DFT results

1. scandium(III) telluride (space group C2/c): PET-OMAD-S (machine-learned potential) lowest q = 0 optical phonon frequency ν_opt (minus sign if imaginary) 41.34 1/cm
2. Ga₇P₃N₂Sb₂ (space group R3m): DFT-PBEsol lowest q = 0 optical phonon frequency ν_opt (minus sign if imaginary) 30.36 1/cm